Relaxed structures from a DFT study of interstitial O near the interface of GeO2 on Ge(001)

They can include metastable forms and reference structures, such as a clean host or a free molecule. Learned potentials proposed many of the starting structures, and made any amorphous part.

A periodic cell (Ge124H6O64), relaxed in r2SCAN:
194
Lattice="11.3532 0 0 0 11.3532 0 0.4811 -0.3806 28.5721" pbc="T T T"
O 5.029 4.833 0.097
H 4.385 9.266 0.07
O 5.828 0.514 0.624
O 3.18 2.826 0.823
O 8.586 8.228 0.79
H 11.148 5.427 1.042
Ge 7.234 1.362 1.329
Ge 2.053 7.448 1.286
Ge 9.776 9.469 1.3
Ge 1.978 1.664 1.455
Ge 4.301 4.033 1.504
Ge 3.883 9.175 1.493
Ge 10.188 4.357 1.553
Ge 7.454 7.112 1.648
Ge 2.962 5.637 2.742
Ge 0.208 8.398 2.652
Ge 3.065 11.183 2.706
Ge 8.633 11.188 2.654
Ge 0.195 2.756 2.776
Ge 5.929 2.79 2.83
Ge 5.749 8.356 2.864
Ge 8.74 5.598 3.028
Ge 10.091 1.26 4.1
Ge 1.537 9.878 4.149
Ge 4.503 1.258 4.158
Ge 1.572 4.206 4.199
Ge 7.207 9.86 4.172
Ge 7.27 4.165 4.322
Ge 4.412 6.906 4.279
Ge 10.226 7.047 4.261
Ge 3.037 2.726 5.535
Ge 8.722 2.687 5.606
Ge 2.974 8.42 5.581
Ge 8.693 8.457 5.571
Ge 0.131 11.251 5.597
Ge 5.825 5.542 5.716
Ge 0.213 5.587 5.685
Ge 5.868 11.256 5.658
Ge 1.587 1.332 6.97
Ge 10.118 4.137 7.033
Ge 7.287 7.023 7.01
Ge 4.415 9.821 7.018
Ge 10.082 9.843 7.048
Ge 7.299 1.307 7.062
Ge 4.409 4.099 7.071
Ge 1.618 7.005 7.077
Ge 2.991 -0.093 8.399
Ge 0.197 2.729 8.44
Ge 8.684 5.58 8.413
Ge 5.856 8.415 8.44
Ge 8.69 -0.104 8.496
Ge 5.86 2.71 8.467
Ge 3.021 5.561 8.484
Ge 0.157 8.408 8.453
Ge 7.276 4.176 9.841
Ge 1.597 9.835 9.834
Ge 4.408 1.294 9.851
Ge 10.14 1.316 9.88
Ge 1.592 4.136 9.896
Ge 4.462 6.986 9.877
Ge 10.086 6.978 9.866
Ge 7.253 9.823 9.897
Ge 8.715 2.782 11.239
Ge 0.2 -0.132 11.28
Ge 5.788 -0.125 11.283
Ge 3.03 2.713 11.306
Ge 5.862 5.554 11.295
Ge 11.506 5.563 11.281
Ge 3.032 8.438 11.253
Ge 8.678 8.393 11.307
Ge 7.224 1.379 12.566
Ge 1.6 7.013 12.629
Ge 1.635 1.246 12.715
Ge 4.44 4.152 12.733
Ge 10.111 4.152 12.733
Ge 7.245 6.974 12.73
Ge 10.135 9.811 12.704
Ge 4.393 9.828 12.77
Ge 8.628 -0.036 13.919
Ge 5.877 2.708 14.124
Ge 11.571 2.672 14.07
Ge 2.979 5.611 14.07
Ge 8.688 5.592 14.15
Ge 0.249 8.382 14.133
Ge 5.796 8.375 14.157
Ge 2.995 -0.131 14.274
Ge 10.084 1.244 15.394
Ge 7.299 9.874 15.359
Ge 1.622 4.125 15.45
Ge 10.184 6.955 15.55
Ge 4.529 1.266 15.624
Ge 7.287 4.137 15.551
Ge 4.292 7.014 15.614
Ge 1.575 9.761 15.754
Ge 9.174 8.933 16.57
Ge 10.895 10.748 16.744
Ge 8.982 2.887 16.811
Ge 3.335 3.042 16.847
Ge 5.658 5.424 16.837
Ge 6 -0.192 16.943
Ge 11.37 5.264 16.874
Ge 3 8.39 17.301
O 10.139 4.089 17.371
O 4.473 4.258 17.495
H 6.908 0.679 17.809
O 6.492 6.341 18.11
H 0.667 5.661 18.176
O 8.466 8.796 18.197
O 8.485 2.142 18.348
O 2.529 2.419 18.3
O 10.741 0.102 18.382
Ge 4.728 9.714 18.449
O 2.177 7.42 18.618
O 10.759 7.431 19.316
O 3.853 10.889 19.442
O 6.598 3.769 19.492
O 5.707 8.705 19.526
Ge 6.439 7.131 19.676
Ge 9.257 8.292 19.667
O 1.108 9.726 19.666
Ge 8.141 2.976 19.834
Ge 1.013 7.987 19.811
Ge 2.493 2.983 19.948
Ge 11.046 10.729 19.935
O 0.944 3.727 20.223
O 9.446 4.039 20.273
O 3.703 4.201 20.257
O 8.057 7.258 20.371
Ge 5.39 4.368 20.632
O 9.742 9.723 20.568
O 5.595 6.086 20.81
Ge 3.781 0.25 21.018
O 11.439 0.676 20.991
O 2.717 1.618 20.994
O 7.895 1.843 21.143
Ge 10.892 3.905 21.244
O 5.425 0.647 21.466
O 1.281 7.623 21.502
O 10.938 5.441 22.025
Ge 6.44 1.9 22.121
O 5.756 3.518 22.127
O 4.959 8.658 22.152
O 3.088 10.565 22.239
O 6.318 8.219 22.406
O 10.728 2.775 22.558
Ge 11.179 1.095 22.663
Ge 0.463 6.719 22.775
O 9.934 0.062 23.262
Ge 4.115 9.689 23.341
O 3.374 2.699 23.554
O 10.487 7.522 23.635
O 1.161 0.951 23.787
O 6.875 1.561 23.764
O 1.757 6.222 23.848
O 7.781 6.237 23.833
Ge 6.228 7.059 23.769
H 3.882 3.454 23.874
O 4.673 6.203 23.86
O 3.1 8.669 24.317
O 4.977 10.804 24.354
Ge 2.08 2.191 24.605
Ge 3.201 6.939 24.556
Ge 6.53 0.144 24.71
Ge 9.309 6.69 24.663
O 7.889 10.394 24.691
Ge 9.506 -0.262 24.933
O 1.071 3.572 24.929
O 6.05 8.197 25.1
O 10.124 5.237 25.176
O 10.515 9.796 25.512
H 9.514 0.961 25.824
O 2.822 1.494 26.025
Ge 11.307 4.291 26.043
O 8.766 7.673 26.026
O 3.13 6.604 26.274
O 6.409 0.729 26.358
Ge 7.099 8.022 26.484
O 1.721 10.185 26.508
O 10.434 2.983 26.831
O 0.509 7.712 26.84
Ge 11.541 9.427 26.854
Ge 2.651 0.16 27.118
O 6.422 6.596 27.23
O 0.897 5.097 27.284
Ge 1.781 6.626 27.427
O 6.876 9.452 27.462
O 8.154 4.354 27.649
O 4.189 10.797 27.552
Ge 5.931 10.947 27.587
Ge 9.377 3.219 28.228
Ge 6.97 5.418 28.414
O 10.806 9.882 28.382
O 1.757 0.683 28.526
O 8.609 1.651 28.52

A periodic cell (Ge124H6O64), relaxed in r2SCAN:
194
Lattice="11.3532 0 0 0 11.3532 0 0.4811 -0.3806 28.5721" pbc="T T T"
O 5.002 4.854 0.103
H 4.362 9.266 0.058
O 5.806 0.549 0.655
O 3.175 2.829 0.815
O 8.577 8.232 0.785
H 11.148 5.432 1.007
Ge 7.236 1.377 1.335
Ge 2.043 7.439 1.274
Ge 9.763 9.476 1.301
Ge 1.971 1.659 1.423
Ge 4.288 4.036 1.505
Ge 10.187 4.366 1.531
Ge 3.87 9.167 1.484
Ge 7.454 7.113 1.657
Ge 0.2 8.397 2.641
Ge 2.947 5.635 2.74
Ge 3.053 11.182 2.689
Ge 8.618 11.188 2.656
Ge 0.186 2.753 2.751
Ge 5.924 2.801 2.829
Ge 5.738 8.355 2.857
Ge 8.745 5.599 3.025
Ge 4.49 1.26 4.144
Ge 10.08 1.263 4.088
Ge 1.524 9.88 4.136
Ge 1.555 4.199 4.189
Ge 7.19 9.86 4.168
Ge 7.263 4.173 4.319
Ge 4.397 6.905 4.272
Ge 10.221 7.051 4.26
Ge 3.021 2.722 5.526
Ge 8.708 2.685 5.597
Ge 2.957 8.418 5.57
Ge 8.677 8.456 5.566
Ge 0.116 11.25 5.586
Ge 5.811 5.544 5.711
Ge 0.2 5.582 5.678
Ge 5.849 11.255 5.65
Ge 1.569 1.328 6.962
Ge 10.101 4.133 7.024
Ge 7.269 7.024 7.006
Ge 4.396 9.815 7.006
Ge 10.066 9.843 7.04
Ge 7.282 1.304 7.053
Ge 4.393 4.096 7.063
Ge 1.604 7.001 7.069
Ge 2.97 -0.104 8.386
Ge 0.175 2.723 8.432
Ge 8.662 5.572 8.402
Ge 5.833 8.412 8.434
Ge 11.49 8.402 8.444
Ge 8.671 -0.108 8.489
Ge 5.841 2.703 8.46
Ge 3.003 5.556 8.477
Ge 4.384 1.281 9.836
Ge 7.257 4.169 9.834
Ge 1.579 9.828 9.826
Ge 10.118 1.313 9.876
Ge 1.569 4.13 9.886
Ge 4.442 6.98 9.874
Ge 10.062 6.968 9.852
Ge 7.229 9.821 9.889
Ge 8.692 2.778 11.241
Ge 5.763 -0.127 11.278
Ge 11.536 -0.137 11.27
Ge 3.002 2.695 11.287
Ge 5.839 5.539 11.288
Ge 11.476 5.552 11.27
Ge 3.006 8.426 11.251
Ge 8.646 8.378 11.289
Ge 7.187 1.385 12.568
Ge 1.568 6.995 12.621
Ge 1.61 1.244 12.716
Ge 4.411 4.124 12.711
Ge 10.088 4.147 12.74
Ge 7.222 6.957 12.725
Ge 10.108 9.797 12.668
Ge 4.368 9.822 12.762
Ge 8.603 -0.052 13.877
Ge 2.939 5.559 14.041
Ge 5.835 2.71 14.141
Ge 11.549 2.668 14.084
Ge 5.761 8.352 14.142
Ge 11.56 8.372 14.108
Ge 8.664 5.584 14.161
Ge 2.978 -0.129 14.27
Ge 7.292 9.849 15.311
Ge 10.044 1.219 15.366
Ge 1.613 4.102 15.486
Ge 7.248 4.144 15.571
Ge 10.166 6.949 15.556
Ge 4.247 6.952 15.566
Ge 4.507 1.253 15.654
Ge 1.535 9.753 15.705
Ge 9.145 8.925 16.562
Ge 10.871 10.739 16.717
Ge 8.93 2.848 16.791
Ge 3.326 3.031 16.917
Ge 11.34 5.252 16.886
Ge 5.623 5.441 16.876
Ge 6.009 11.115 16.909
Ge 2.912 8.313 17.197
O 10.084 4.075 17.289
O 4.484 4.24 17.541
H 6.889 0.589 17.843
H 0.559 5.609 18.238
O 6.332 6.455 18.158
O 8.376 8.813 18.168
O 10.758 0.147 18.333
Ge 4.638 9.636 18.282
O 8.47 2.16 18.37
O 2.515 2.486 18.396
O 2.049 7.434 18.553
O 3.583 10.85 19.057
O 10.643 7.492 19.355
O 6.836 3.983 19.61
O 5.436 8.74 19.608
Ge 6.308 7.228 19.734
Ge 9.157 8.396 19.672
O 1.042 9.746 19.714
Ge 8.329 3.076 19.842
Ge 0.93 8.008 19.789
Ge 11.008 10.797 19.904
Ge 2.642 2.949 20.076
O 9.744 4.045 20.139
O 3.942 4.068 20.347
O 7.912 7.463 20.441
O 5.539 0.721 20.478
O 1.213 3.829 20.523
O 9.646 9.858 20.514
Ge 3.845 0.134 20.644
Ge 5.578 4.413 20.765
O 11.422 0.759 20.938
O 5.598 6.153 20.935
O 2.805 1.481 21.006
O 8.182 2.022 21.235
Ge 11.024 3.937 21.323
O 1.274 7.584 21.449
O 5.874 0.627 21.911
O 3.625 10.278 21.859
O 10.922 5.451 22.141
Ge 6.828 2.067 22.33
O 6.008 3.608 22.268
Ge 11.22 1.115 22.636
O 10.732 2.787 22.595
O 5.798 8.512 22.595
Ge 0.47 6.773 22.789
Ge 4.543 9.62 23.181
O 10.014 0.047 23.251
O 3.389 2.835 23.559
O 10.498 7.607 23.626
O 1.272 0.962 23.67
O 7.762 6.479 23.725
Ge 6.181 7.257 23.787
H 3.848 3.598 23.929
O 1.769 6.341 23.884
O 7.173 1.677 23.979
O 4.726 6.236 23.952
O 3.316 8.736 24.073
O 5.099 10.895 24.254
Ge 3.248 7.053 24.534
Ge 2.104 2.217 24.562
Ge 9.296 6.776 24.629
O 7.967 10.419 24.726
Ge 6.63 0.194 24.756
Ge 9.583 -0.235 24.932
O 1.011 3.541 24.878
O 10.091 5.293 25.128
O 6.084 8.293 25.207
O 10.568 9.813 25.521
H 9.628 1.007 25.796
O 2.827 1.477 25.972
Ge 11.282 4.329 25.984
O 8.793 7.684 26.056
O 3.126 6.822 26.27
O 6.445 0.73 26.409
O 1.763 10.129 26.535
Ge 7.143 8.047 26.559
O 10.41 3.037 26.801
O 11.797 7.718 26.927
Ge 11.55 9.441 26.891
Ge 2.676 0.149 27.079
O 0.948 5.109 27.186
O 6.436 6.62 27.271
Ge 1.777 6.659 27.406
O 4.212 10.795 27.529
O 6.94 9.471 27.557
Ge 5.952 10.942 27.622
O 8.119 4.345 27.651
Ge 9.367 3.232 28.212
Ge 6.96 5.418 28.435
O 10.794 9.927 28.4
O 1.774 0.696 28.477
O 8.623 1.654 28.525

A periodic cell (Ge124H6O64), relaxed in HSE06:
194
Lattice="11.3532 0 0 0 11.3532 0 0.4811 -0.3806 28.5721" pbc="T T T"
O 5.033 4.816 0.112
H 4.37 9.248 0.102
O 5.887 0.417 0.56
O 3.156 2.829 0.84
O 8.572 8.238 0.829
H 11.13 5.444 1.064
Ge 7.217 1.326 1.308
Ge 2.048 7.465 1.333
Ge 9.753 9.474 1.338
Ge 1.96 1.657 1.44
Ge 4.283 4.028 1.505
Ge 3.872 9.185 1.528
Ge 10.171 4.37 1.578
Ge 7.425 7.109 1.628
Ge 0.184 8.401 2.674
Ge 3.034 11.191 2.72
Ge 8.609 11.191 2.678
Ge 0.178 2.753 2.77
Ge 5.903 2.762 2.81
Ge 2.951 5.636 2.75
Ge 5.735 8.347 2.877
Ge 8.7 5.604 3.032
Ge 10.069 1.268 4.104
Ge 4.474 1.26 4.163
Ge 1.551 4.204 4.196
Ge 1.508 9.885 4.158
Ge 7.182 9.859 4.182
Ge 7.235 4.152 4.308
Ge 4.389 6.905 4.289
Ge 10.191 7.049 4.267
Ge 3.013 2.733 5.536
Ge 8.694 2.692 5.6
Ge 2.947 8.425 5.578
Ge 8.667 8.464 5.577
Ge 0.102 11.26 5.602
Ge 5.799 5.535 5.713
Ge 0.184 5.587 5.677
Ge 5.838 11.256 5.659
Ge 1.556 1.345 6.966
Ge 10.084 4.146 7.026
Ge 7.254 7.028 7.003
Ge 4.381 9.828 7.015
Ge 10.05 9.855 7.05
Ge 7.267 1.316 7.055
Ge 4.377 4.107 7.072
Ge 1.585 7.013 7.068
Ge 2.958 -0.081 8.391
Ge 0.162 2.742 8.432
Ge 8.652 5.592 8.404
Ge 5.822 8.423 8.43
Ge 11.478 8.419 8.445
Ge 8.657 -0.09 8.491
Ge 5.828 2.718 8.462
Ge 2.986 5.574 8.476
Ge 4.368 1.31 9.842
Ge 7.239 4.192 9.829
Ge 1.563 9.851 9.822
Ge 10.102 1.335 9.873
Ge 1.552 4.154 9.885
Ge 4.424 7.003 9.868
Ge 10.048 6.994 9.855
Ge 7.213 9.841 9.885
Ge 8.678 2.806 11.23
Ge 2.994 8.456 11.241
Ge 5.748 -0.104 11.271
Ge 11.52 -0.112 11.264
Ge 2.989 2.734 11.293
Ge 5.821 5.567 11.28
Ge 11.466 5.581 11.268
Ge 8.635 8.411 11.288
Ge 7.173 1.414 12.551
Ge 1.556 7.033 12.612
Ge 1.592 1.273 12.702
Ge 4.391 4.177 12.719
Ge 10.072 4.179 12.726
Ge 7.203 6.992 12.709
Ge 10.094 9.833 12.673
Ge 4.35 9.853 12.752
Ge 8.59 -0.007 13.875
Ge 5.822 2.742 14.114
Ge 11.532 2.703 14.063
Ge 2.929 5.633 14.059
Ge 8.647 5.622 14.135
Ge 5.748 8.39 14.128
Ge 11.552 8.407 14.102
Ge 2.956 -0.099 14.252
Ge 7.269 9.892 15.296
Ge 10.022 1.28 15.362
Ge 1.582 4.149 15.457
Ge 7.227 4.186 15.534
Ge 10.144 6.988 15.532
Ge 4.481 1.294 15.615
Ge 4.231 7.052 15.593
Ge 1.515 9.798 15.7
Ge 9.136 8.976 16.531
Ge 10.854 10.794 16.703
Ge 8.904 2.913 16.778
Ge 5.601 5.478 16.831
Ge 5.977 -0.184 16.88
Ge 3.293 3.067 16.864
Ge 11.309 5.289 16.863
O 10.059 4.124 17.297
Ge 2.908 8.431 17.253
O 4.461 4.268 17.462
H 6.869 0.667 17.782
O 6.365 6.436 18.119
O 8.394 8.854 18.142
H 0.563 5.668 18.193
O 10.777 0.154 18.338
O 8.403 2.191 18.319
O 2.483 2.509 18.333
Ge 4.643 9.773 18.363
O 2.054 7.462 18.543
O 10.642 7.511 19.324
O 3.889 11.082 19.279
O 5.485 8.762 19.548
O 6.711 3.948 19.556
Ge 9.16 8.414 19.638
Ge 6.317 7.24 19.666
O 1.062 9.739 19.68
Ge 8.19 3.032 19.823
Ge 0.923 8.007 19.773
Ge 11.039 10.796 19.898
Ge 2.556 3.022 19.994
O 9.594 3.977 20.192
O 3.811 4.198 20.233
O 1.069 3.817 20.392
O 7.906 7.483 20.38
O 9.678 9.852 20.49
Ge 5.46 4.45 20.683
O 5.55 6.185 20.848
Ge 3.88 0.291 20.914
O 11.468 0.717 20.966
O 2.796 1.638 21.012
O 7.945 1.931 21.149
Ge 10.937 3.897 21.291
O 5.504 0.741 21.356
O 1.214 7.569 21.438
O 3.332 10.392 21.98
Ge 6.488 1.954 22.115
O 5.813 3.569 22.149
O 10.86 5.419 22.088
O 5.404 8.475 22.455
O 10.764 2.754 22.587
Ge 11.264 1.091 22.656
Ge 0.401 6.729 22.746
O 7.401 6.413 22.986
Ge 4.266 9.585 23.196
O 10.08 0.009 23.276
Ge 5.884 7.165 23.516
O 3.501 2.732 23.635
O 10.456 7.537 23.632
O 1.311 0.959 23.685
O 6.901 1.553 23.741
H 3.917 3.541 23.946
O 4.48 6.161 23.873
O 1.646 6.268 23.871
O 8.004 5.77 24.118
O 3.124 8.687 24.157
O 5.02 10.792 24.197
Ge 6.548 0.114 24.648
Ge 2.189 2.148 24.609
Ge 3.076 6.99 24.558
O 7.929 10.399 24.605
Ge 9.456 6.632 24.758
Ge 9.539 -0.289 24.913
O 1.163 3.487 25.014
O 6.127 8.101 24.97
O 10.384 5.31 25.354
O 10.515 9.787 25.578
H 9.525 0.952 25.782
O 2.874 1.363 25.997
O 8.79 7.643 26.029
Ge 11.463 4.233 26.16
O 6.406 0.639 26.307
O 3.055 6.777 26.287
Ge 7.095 7.911 26.387
O 1.721 10.081 26.58
O 10.506 2.971 26.908
Ge 11.51 9.398 26.93
O 11.782 7.676 27.013
Ge 2.671 0.069 27.119
O 6.413 6.516 27.167
O 1.081 5.037 27.373
O 6.824 9.34 27.354
Ge 1.784 6.651 27.504
O 4.209 10.722 27.54
Ge 5.949 10.854 27.534
O 8.163 4.318 27.667
Ge 9.39 3.204 28.254
Ge 6.965 5.391 28.384
O 10.784 9.907 28.436
O 1.789 0.653 28.506
O 8.63 1.641 28.547

A periodic cell (Ge124H6O64, charge -2), relaxed in HSE06:
194
Lattice="11.3532 0 0 0 11.3532 0 0.4811 -0.3806 28.5721" pbc="T T T"
H 4.363 9.305 0.071
O 5.022 4.86 0.156
O 5.838 0.544 0.562
O 8.59 8.255 0.84
O 3.166 2.843 0.868
H 11.19 5.438 1.03
Ge 2.037 7.433 1.248
Ge 7.224 1.361 1.3
Ge 9.772 9.499 1.338
Ge 1.973 1.656 1.446
Ge 4.29 4.041 1.537
Ge 10.207 4.373 1.521
Ge 3.865 9.169 1.491
Ge 7.462 7.119 1.66
Ge 0.215 8.398 2.647
Ge 2.944 5.653 2.748
Ge 3.058 11.18 2.709
Ge 8.606 11.202 2.672
Ge 0.188 2.757 2.762
Ge 5.929 2.779 2.827
Ge 5.74 8.356 2.863
Ge 8.757 5.599 3.022
Ge 10.079 1.271 4.1
Ge 4.497 1.256 4.162
Ge 1.561 4.205 4.196
Ge 1.531 9.877 4.151
Ge 7.19 9.862 4.181
Ge 7.274 4.165 4.313
Ge 4.401 6.912 4.282
Ge 10.232 7.052 4.263
Ge 3.03 2.729 5.535
Ge 8.718 2.692 5.611
Ge 2.968 8.425 5.587
Ge 8.687 8.458 5.57
Ge 0.12 11.254 5.594
Ge 5.822 5.541 5.71
Ge 0.21 5.587 5.69
Ge 5.858 11.255 5.669
Ge 1.579 1.333 6.97
Ge 10.112 4.139 7.039
Ge 7.281 7.022 7.01
Ge 4.408 9.819 7.028
Ge 7.295 1.307 7.067
Ge 4.406 4.1 7.072
Ge 1.618 7.004 7.082
Ge 10.075 9.844 7.05
Ge 2.983 -0.092 8.402
Ge 0.19 2.728 8.446
Ge 8.676 5.58 8.417
Ge 5.852 8.411 8.447
Ge 8.687 -0.105 8.505
Ge 5.854 2.707 8.472
Ge 3.02 5.561 8.493
Ge 0.151 8.407 8.456
Ge 7.273 4.17 9.846
Ge 1.597 9.831 9.837
Ge 4.398 1.294 9.858
Ge 10.138 1.314 9.893
Ge 1.586 4.135 9.902
Ge 4.465 6.982 9.894
Ge 10.08 6.975 9.869
Ge 7.248 9.822 9.906
Ge 0.21 -0.134 11.287
Ge 5.778 -0.126 11.291
Ge 3.023 2.714 11.316
Ge 8.709 2.78 11.254
Ge 5.862 5.537 11.309
Ge 11.496 5.559 11.289
Ge 3.029 8.437 11.265
Ge 8.672 8.387 11.312
Ge 7.199 1.387 12.58
Ge 1.595 7.005 12.635
Ge 1.637 1.248 12.734
Ge 7.25 6.959 12.739
Ge 10.14 9.806 12.696
Ge 4.426 4.147 12.753
Ge 10.107 4.149 12.753
Ge 4.386 9.832 12.787
Ge 8.626 -0.042 13.891
Ge 11.576 2.676 14.092
Ge 2.964 5.605 14.09
Ge 5.781 8.346 14.149
Ge 0.253 8.384 14.132
Ge 5.84 2.695 14.159
Ge 8.691 5.585 14.179
Ge 3.007 -0.11 14.305
Ge 7.318 9.837 15.303
Ge 10.065 1.237 15.378
Ge 1.679 4.071 15.492
Ge 7.258 4.134 15.562
Ge 10.233 6.929 15.564
Ge 4.281 7.008 15.63
Ge 4.55 1.24 15.718
Ge 1.584 9.762 15.744
Ge 9.182 8.902 16.532
Ge 10.884 10.73 16.701
Ge 8.935 2.858 16.802
Ge 11.403 5.214 16.897
Ge 5.647 5.428 16.883
Ge 6.048 11.06 16.941
Ge 3.352 3.009 16.995
O 10.061 4.129 17.22
Ge 2.994 8.416 17.323
O 4.472 4.281 17.546
H 6.978 0.589 17.774
O 6.393 6.489 18.067
O 8.43 8.803 18.131
O 10.702 0.07 18.323
O 8.457 2.174 18.34
H 0.618 5.549 18.252
O 2.384 2.587 18.362
O 2.057 7.409 18.509
Ge 4.753 9.703 18.517
O 4.125 -0.218 19.27
O 10.656 7.418 19.259
O 6.731 4.007 19.5
Ge 9.16 8.288 19.627
O 5.54 8.615 19.645
O 1.035 9.682 19.58
Ge 6.314 7.031 19.749
Ge 0.918 7.952 19.736
Ge 8.161 3.076 19.823
Ge 11.005 10.711 19.882
O 4.615 2.336 20.023
Ge 2.711 2.943 20.101
O 9.57 4.022 20.194
O 1.03 3.626 20.337
O 7.948 7.327 20.379
O 3.514 4.473 20.508
O 9.691 9.713 20.493
Ge 5.256 4.106 20.578
Ge 4.091 0.6 20.85
O 5.575 5.939 20.835
O 11.35 0.647 20.936
O 2.561 1.467 21.083
O 7.969 1.914 21.106
Ge 10.959 3.838 21.239
O 1.17 7.578 21.417
O 5.616 0.576 21.77
O 3.577 10.425 21.777
O 10.922 5.339 22.122
Ge 6.575 1.963 22.166
O 5.886 3.555 22.16
O 5.682 8.481 22.548
Ge 11.211 1.059 22.61
O 10.678 2.705 22.55
Ge 0.384 6.713 22.724
Ge 4.425 9.655 23.041
O 10.052 -0.061 23.241
O 10.39 7.534 23.549
O 3.416 2.757 23.621
O 7.643 6.442 23.679
Ge 6.053 7.215 23.701
O 1.186 0.955 23.752
O 7.075 1.599 23.807
H 3.739 3.647 23.79
O 4.598 6.211 23.92
O 1.649 6.367 23.884
O 3.216 8.731 23.955
O 5.038 10.767 24.277
Ge 9.183 6.725 24.542
Ge 3.148 7.079 24.458
Ge 6.548 0.167 24.631
Ge 2.062 2.221 24.556
O 7.902 10.401 24.677
Ge 9.51 -0.259 24.881
O 1.016 3.585 24.866
O 10.002 5.276 25.12
O 5.977 8.193 25.164
O 10.449 9.819 25.618
H 9.537 1.01 25.708
Ge 11.239 4.348 25.926
O 2.728 1.525 26.022
O 8.697 7.627 25.981
O 3.027 6.89 26.215
O 6.406 0.712 26.305
Ge 7.062 8.018 26.477
O 1.698 10.173 26.551
O 10.407 3.054 26.786
Ge 11.495 9.493 26.933
Ge 2.643 0.17 27.08
O 0.864 5.159 27.149
O 11.746 7.781 27.072
O 6.403 6.627 27.308
Ge 1.727 6.68 27.368
O 6.849 9.442 27.474
O 4.183 10.838 27.54
Ge 5.93 10.949 27.527
O 8.116 4.342 27.689
Ge 9.385 3.241 28.197
Ge 6.96 5.43 28.437
O 1.779 0.687 28.516
O 10.79 9.984 28.466
O 8.665 1.669 28.556
